formula  space group  case  theory  remark  result
F-passivated 2×1 Si(100) surface with each dimer atom capped by a single F  -  one impact of a neutral 5 eV F atom, incident along the surface normal, aim point 0.1 Å from the topmost Si, trajectory 0.59 Å from F (1.5 Å above the top) and 0.10 Å from a top Si, T = 0 K, depth measured down from the topmost host atom (negative above)  r²SCAN molecular dynamics  the total energy wasn't well conserved; one trajectory, not a mean  projectile's kinetic energy 459.1 fs into the simulation 0.09 eV
GaN (gallium nitride)  -  (Ca_{Ga} + B_{Ga}) complex, charge -1, Cs symmetry, local vibrational mode: the 3rd highest of 8 found about its light atoms, mostly of atoms other than the defect's B  DFT-r2SCAN  the structure may be metastable in r2SCAN  mode kinetic energy fraction on N at 1.56 Å from the defect B atom (higher value of 2 such neighbors) 0.31; kinetic energy distribution (KED) fraction for the more weakly contributing of 2 N atoms located 1.56 Å from the defect B 0.31; mode kinetic energy fraction on N at 1.46 Å from the defect's B 0.23; kinetic energy distribution (KED) fraction for the B atom in the defect 0.06
α-cristobalite SiO2(101) with 4.9 single silanols per nm²  -  band of the antisymmetric C-H stretch of CH3 bonded to Al (2 modes per cell) at the reacting site after the step O-SiMe3* + AlMe2(OiPr) → O-AlMe(OiPr)* + SiMe4 (earlier: SiMe3(NMe2) binds at O-H and loses NMe2 as HNMe2), 1.6 nm² cell  DFT-PBEsol  such values missed their lab check in r2SCAN+rVV10; the product may have lower forms  intensity-weighted harmonic frequency ΣI_iω_i/ΣI_i 3026 1/cm
H2O adsorbed on the MeCp-precovered Ru(0001) surface (1.9 MeCp/nm²)  -  supercell area of 1.59 nm²  optB88-vdW//rev-vdW-DF2  the same calculation in rev-vdW-DF2 missed its lab check on clean surfaces; the clean surface's cell may differ in width  E_ads − E_ads(clean surface), positive if weaker 0.07 eV
amorphous Ga-Zn oxide (Ga:Zn = 5:1)  -  O atom (neighbours Ga at 1.88 Å (which has 4 O), Ga at 1.90 Å (5 O), Ga at 1.91 Å (4 O); 2.16 Å from the defect) at an O vacancy (charge +2; the missing O was bonded to 2 Ga and 1 Zn; nearest metals Ga at 2.1 Å, Ga at 2.5 Å, Zn at 2.6 Å, Ga at 2.9 Å and Ga at 3.3 Å), 1 eV broadening, energy scale calibrated to ZnO's measured peak  r²SCAN with a full core hole  such values missed their lab check; a learned potential made the glass; includes a lasting rearrangement of the glass  O K-edge XANES onset energy at σ = 0.25 Mb 533.18 eV; O K-edge absorption centroid position in the 528–548 eV window 538.41 eV; E_peak (O K-edge XAS, peak 1 of 2) 534.9 eV; O K-edge absorption peak energy (2nd of 2 peaks) 537.6 eV
hexagonal NbN (niobium nitride)  No. 187  Sc diffusion by exchange with a vacancy, Nb-substitutional, in a pair with V_Nb, rich limits at Δμ_i = 0 or zero vacancy formation energy, whichever is reached first, without other compounds  RPBE on r²SCAN geometries  the same calculation in r2SCAN missed its lab check; diffusion in real samples may be far faster  Q with thermal equilibrium vacancies (Nb-rich limit) 5.50 eV; Q with thermal equilibrium vacancies (N-rich limit) 3.59 eV
ZnTe (zinc telluride)  -  vanadium substituting for Zn  DFT-HSE06  this method missed its lab check on levels  zero-phonon energy for electron capture at a centre of charge +1 1.76 eV; structural relaxation energy after a defect of charge +1 captures an electron 0.29 eV; average phonon energy for electron capture in charge state +1 18 meV; lower bound on the Huang–Rhys factor S for electron capture in charge state +1 16.8; classical barrier for nonradiative electron capture in the +1 charge state 1.83 eV; PL peak position for radiative electron capture by the +1 charge state 1.47 eV
short-circuited Hf(0001)/Hf0.5Zr0.5O2(001)/Hf(0001) capacitor with a polar Pca2_1 film  -  8 cation planes thick, ordered alloy, hcp Hf strained to fit the film, abrupt single-domain model, polarization counted from cubic fluorite, polarized from bottom to top, with one O moved from the film's outermost layer into the electrode at the bottom interface, one per 79 Å², neutral cell  LDA on r²SCAN+rVV10 geometries  the same calculation in r2SCAN+rVV10 missed its lab check; the electrode is strained by up to 5.1%  energy to transfer that O atom into the electrode -0.07 eV
bare β-Si3N4 (0001) surface  -  C atom (in C5HF6O2; bonded to 3 F and C; one of 2 alike) of reacted hexafluoroacetylacetone (enol) (split into C5HF6O2 (on N and Si) and H (on N)), adsorbate coverage of 0.67 per nm²  r²SCAN+rVV10  the surface is metastable, as it has a lower form; other products may be lower  smallest bond length d(C–F) 1.33 Å; length of the longest carbon–fluorine bond 1.36 Å; carbon–carbon bond length 1.56 Å; vertical offset Δz from the highest non-H atom of the pre-adsorption surface 2.1 Å
Mo substituting for Si at the coincidence interface of tetragonal WSi2(110) with Ti-terminated TiN(111)  -  most stable site, one solute atom per 0.71 nm², matched at 4:9 surface cells, rotated by 0.2°, TiN strained by 1.2% and 0.4%  DFT-r2SCAN  an idealized interface, with no sites tried inside the TiN  nearest Si neighbour distance from the Mo solute 2.60 Å; nearest W neighbour distance from the Mo solute 2.61 Å; nearest Ti neighbour distance from the Mo solute 2.65 Å; nearest N neighbour distance from the Mo solute 3.36 Å; QTAIM charge of the Mo solute -0.11 e; magnetic moment of the Mo solute (Hirshfeld) 0.00 Bohr magnetons
interstitial H near the interfaces of the ZrO2/SiO2/Si(001) structure  -  1.0 Å into the amorphous ZrO2 from interface 3, the second interface of SiO2 with ZrO2, bonded to 1 O at charge +1, bonded to 2 Zr at charge -1, Fermi level at the VBM of Si, against H2 molecules  DFT-HSE06  one site in one model; the H stays a proton, with its electrons on the stack's own atoms; not checked against measurements  E_form(q = 0) 1.74 eV
cubic ordered ZnSe0.25S0.75  P-43m, No. 215  boron substituting for zinc, ordered alloy  HSE06 + a hydrogenic model with r²SCAN's band mass  the host's gap may be too narrow; this method missed its lab check  charge-state transition level (0/+1) referenced to the VBM 3.00 eV; charge-state transition level (0/+1) under the CBM 0.03 eV
reaction Rh(Me-amd)(CO)2* → Rh(CO)2* + Me-amd* on Rh(111) precovered with 10.2 O per nm²  -  1.57 nm² cell, Me-amd: N,N'-dimethylacetamidinate  optB88-vdW//rev-vdW-DF2  the same calculation in rev-vdW-DF2 missed its lab check on clean surfaces' barriers; DFT didn't follow the whole path; it binds differently on the clean surface  difference in gas-referenced transition-state energy between the covered and clean surfaces (covered − clean) 2.34 eV
4H-silicon carbide  -  complex formed by the C vacancy and vanadium substituting for Si, 4H polytype, charge 0, spin 1/2, on the hexagonal site of C and the hexagonal site of Si, about Cs symmetry, nucleus: Si with 4 C at 1.87 to 1.90 Å, 3.13 Å from the atom with the most spin, mean of 4 alike  r²SCAN on HSE06 geometries  the isotropic part lacks core polarization  ²⁹Si isotropic hyperfine coupling constant -21.3 MHz; anisotropic ²⁹Si hyperfine constant b (A∥ = a + 2b) -0.90 MHz
amorphous In-Ga-Zn oxide (In:Ga:Zn = 2:1:3)  -  Zn atom (bonded to 4 O at 1.90 to 2.10 Å), defect-free, quenched sample 4  LAK on r²SCAN geometries  such values missed their lab check; a learned potential made the glass  nuclear quadrupole coupling constant C_Q of ⁶⁷Zn -26.5 MHz
diamond-cubic Ge  Fd-3m  N on Ge's site next to interstitial O, at the measured lattice, charge -1, C1 symmetry, local vibrational mode: the 3rd highest of 4  DFT-HSE06  -  harmonic wavenumber for a supercell of 64 lattice sites with single-k-point sampling 598 1/cm
N vacancy in the vicinity of the a-Si3N4/a-Al2O3 interface  -  4.1 Å from interface 2 on the amorphous Si3N4 side, bonded to 2 Si atoms, E_F at the valence-band top of amorphous Si3N4, relative to molecular N2  DFT-HSE06  one site in one model; its rebonding leaves an atom further out short of a bond; not converged with the cell's size; not checked against measurements  E_form(q = +3) -0.95 eV
GaP (gallium phosphide)  -  (Cd_{Ga} + Cd_{Ga}) complex, charge -1, spin 1/2, about C2v symmetry, nucleus: Ga with 4 P at 2.30 to 2.37 Å, 2.3 Å from the atom with the most spin, mean of 2 alike  r²SCAN on HSE06 geometries  -  N↑ − N↓ in the atom's Voronoi cell -0.001 electrons
the reaction MoH2(EtCp)2* → MoH2(cyclo[C(CHCH3)CHCHCHCH])(EtCp)* + H* on Mo(110) precovered with 9.1 H per nm²  -  1.75 nm² cell  harmonic transition-state theory on RPBE//rev-vdW-DF2  may be too fast, as any rise to the separated fragments isn't counted  log10(reaction probability per collision from the gas) at 300 °C, site blocking by the layer ignored 0.0
the fourth transition state in the aqueous cleavage of the Si-N bond of Si(NH2)(OH)2-N(SiH3)2 (a cluster model of silicon nitride) by F⁻ with NH4⁺  -  3 further explicit waters, etchant at 1 mol/L, its parts already together, associative path; at this point: Si-N breaks  B3LYP-D4/C-PCM  -  Si-N bond distance (bond to the leaving group) 2.518 Å; imaginary frequency magnitude 97 1/cm
romarchite (tin monoxide)  -  (H_{i} + N_{O}) complex, charge 0, atom: Sn with 1 N at 2.18 Å and 3 O at 2.18 to 2.28 Å, 2.2 Å from the defect  DFT-r2SCAN  -  ground-state Bader charge of Sn 1.26 e; Δq_Bader(Sn) relative to the pristine bulk -0.06 e
o-hafnium oxide  No. 29  (H_{i} + Ta_{Hf}) complex, charge -1, spin 1/2, about C1 symmetry, nucleus: O with 3 Hf at 2.05 to 2.14 Å and 1 Ta at 2.73 Å, 2.73 Å from the atom with the most spin  PBEsol on HSE06 geometries  the electron may be partly the host's own  ¹⁷O isotropic hyperfine coupling constant -9.80 MHz; anisotropic ¹⁷O hyperfine coupling constant b (A∥ = a + 2b) -0.83 MHz; eQV_zz/h at the ¹⁷O nucleus -1.21 MHz; N↑ − N↓ in the atom's Voronoi cell 0.011 electrons
AlN (aluminum nitride)  -  (Ge_{Al} + Ga_{Al}) complex, charge 0, spin 1/2, about Cs symmetry, nucleus: Ga with 4 N at 1.93 to 1.98 Å, part of the defect, 3.21 Å from the atom with the most spin  DD-PBE0 on HSE06 geometries  this charge is never the stable one; rough, as it's sensitive to the k-mesh; the isotropic part lacks core polarization  A_iso(⁶⁹Ga) 0.13 MHz; ⁶⁹Ga anisotropic hyperfine parameter b (A∥ = a + 2b) 0.25 MHz
threefold-coordinated (sp²) amorphous BN  -  reaction B-N + HCl → B-Cl + H-N of one molecule with one B-N bond, attack on B bonded to 3 N, cleaving one typical 1.44 Å bond to N that links 3 B, at 110° and 119° to that bond  r²SCAN+rVV10  barely checked against measurements; the glass is a bond-switching model; probably about 0.2 eV too low, to judge by coupled cluster on molecules; the highest of 2 saddles; a higher saddle may lie on the way  transition-state energy relative to the gas-phase molecule and pristine glass 2.12 eV; energy barrier relative to the most stable pre-reaction complex at the bond 1.84 eV
reaction Co(iPr-amd)2* → Co(CH3CH(CH3)NC(CH3)NC(CH3)CH3)(iPr-amd)* + H* on Co/Si-terminated CoSi(100) precovered with 10.2 H per nm²  -  1.56 nm² cell, iPr-amd: N,N'-diisopropylacetamidinate  harmonic transition-state theory on optB88-vdW//rev-vdW-DF2  the same calculation in rev-vdW-DF2 missed its lab check on clean surfaces' barriers; the barrier may be far too high, as the path may not begin at the reactant's lowest pose; may be too fast, as any rise to the separated fragments isn't counted  log10(reaction probability per collision from the gas) at 300 °C, site blocking by the layer ignored 0.0
a single Ti adatom at an A step (with a square microfacet) of Al(111)  -  -  r²SCAN+rVV10  the adatom is metastable, as it's lower once it enters or rearranges the surface  E(step foot) − E(terrace) -1.224 eV
bare hexagonal La2O3(0001)  -  ordered monolayer of the carboxylic acid C11H5F17O2 (R-COOH → RCOO* + H*, R = 1H,1H,2H,2H-perfluorodecyl, H* on a surface anion), 2.49 molecules per nm², 1 per cell  optB88-vdW on rev-vdW-DF2 geometries  this kind of calculation missed its lab check; such changes were mostly too negative; includes a rearrangement of the surface  coating-induced vacuum level shift without band bending 0.45 eV
F on Se's site in free-standing monolayer WSe2 (2H) under 4% biaxial tension  -  -  r²SCAN+rVV10  such values missed their lab check  charge-state transition level (0/+1) referenced to the VBM 0.41 eV; charge-state transition level (0/+1) under the CBM 0.70 eV; absolute (+1/0) transition level (vacuum level = 0) -4.99 eV
MgO (magnesium oxide)  -  (V_{Mg} + Ti_{Mg}) complex, charge 0, atom: O with 1 Ti at 1.89 Å and 4 Mg at 2.05 to 2.25 Å, 1.9 Å from the defect  HSE06 ΔSCF on r²SCAN geometries  such values missed their lab check  O 1s binding energy shift with respect to the pristine bulk 0.39 eV
Ir(cyclo[CCH2CH2CHCHCH2CH2CH])(EtCp)* ⟶ Ir(EtCp)* + cyclo[CCH2CH2CHCHCH2CH2CH]* over iridium(100)  -  -  r²SCAN+rVV10//rev-vdW-DF2  the same calculation in rev-vdW-DF2 missed its lab check; an adsorbate's ring lies on the surface, and has nearly left its metal; the saddle has no imaginary mode on a rigid slab; the barrier may be too low, as DFT didn't follow the whole path  activation energy from the adsorbed reactant 0.99 eV
rhombohedral lanthanum aluminate  No. 167  Sr_{La}, ground-state configuration in each charge state  DFT-HSE06  rough, as the host's stress is far from linear; the supercell may bias an open shell's anisotropy; not checked against measurements  change in defect formation energy at -1.5% volumetric strain under hydrostatic deformation, charge state +1, Fermi level at the VBM 23 meV; change in defect formation energy at +1.5% volumetric strain under hydrostatic deformation, charge state +1, Fermi level at the VBM -28 meV; ΔE_form (+2% biaxial strain, (001) plane, q = +1, E_F at VBM) -100 meV; strain-induced shift in formation energy for the lowest-energy defect orientation, uniaxial stress along [100], -1% strain, q = +1, E_F = E_VBM 55 meV; strain-induced shift in formation energy for the lowest-energy defect orientation, uniaxial stress along [100], +1% strain, q = +1, E_F = E_VBM 19 meV
O vacancy in the vicinity of the a-Al2O3/a-HfO2 interface  -  distance to interface 1 = 3.0 Å, in a-Al2O3, Al coordination number 3  DFT-r2SCAN  one site in one model; a metastable level in HSE06; not converged with the cell's size; the same calculation in HSE06 missed its lab check  (+1/0) charge transition level above the VBM of amorphous HfO2 3.19 eV